DFT-HSE06 run on Ga₂Al₄O₉ [No. 15] finished: enthalpy of formation = -2.73 eV/atom
DFT-r2SCAN run on MnCo₂Ir₅ [No. 38] finished: bulk elastic modulus = 273 GPa
DFT-HSE06 run on KGaZrSe₄ [No. 12] finished: calculated energy gap = 1.08 eV
DFT-r2SCAN run on AcTaO₄ [No. 36] finished: ε_inf = 4.53, frequency of the softest optical mode at the Brillouin-zone center = 36 1/cm, ω_max(Γ) with LO–TO splitting = 824 1/cm, mean polar phonon frequency = 85 1/cm
r2SCAN+rVV10 run on IrOsSbTeSeS [No. 29] finished: D_calc = 10.73 g/cm3, energy relative to competing phases = 65 meV/atom, cohesive energy = 4.93 eV/atom
DFT-r2SCAN run on IrV₂O₆ [No. 136] finished: enthalpy of formation = -2.06 eV/atom
r2SCAN+U run on BiCrO₃ [No. 62] finished: enthalpy of formation = -1.85 eV/atom
DFT-r2SCAN run on Zn₂ScTi₂TaO₁₀ [No. 57] finished: bulk elastic modulus = 177 GPa
DFT-HSE06 run on CaY₆Nb₆O₁₈ [No. 148] finished: calculated lowest direct bandgap = 2.27 eV, calculated band gap including spin-orbit coupling = 2.21 eV
DFT-r2SCAN run on RbZr₄O₂N₃ [No. 160] finished: bulk elastic modulus = 175 GPa
DFT-r2SCAN run on Y₅Ge₄ [No. 64] finished: bulk elastic modulus = 75 GPa
DFT-r2SCAN run on ordered Sn₀.₂₅Ge₀.₅Si₀.₂₅ [No. 160] finished: net magnetization = 0.00 μB/atom